Computed values

Task: estimate the PBE0+D3(BJ) result for Sb_As (site 2 of 2) in As3PTa4 [No. 5] (1 out of 12) (remark: doubtful).
Answer: calculated E_LUMO − E_HOMO 0.822 eV

Task: estimate the GFN1-xTB (tight binding) result for AlGaIn6N8 [No. 8].
Answer: G_Hill 32.70 GPa, polycrystalline Young's modulus (Hill) 86.51 GPa, highest phonon frequency at q = 0 for the cell used in the calculation 471.6 cm-1 and enthalpy of mixing ΔH_mix from the Pm end members In3GaN4 and In3AlN4 -6.522 meV per atom

Task: estimate the GGA-PBEsol result for a neutral O vacancy (site 1 of 4) in Y2TaNbO8 [C2] (24-atom cell, from the pure elements).
Answer: energy of formation 6.0 eV

Q: What does SevenNet-l3i5 (machine-learned potential) give for Ti_Ga (site 3 of 3) in AlAs2Ga [No. 156] (1 out of 9)?
A: The ΔE_sub is -0.1 eV.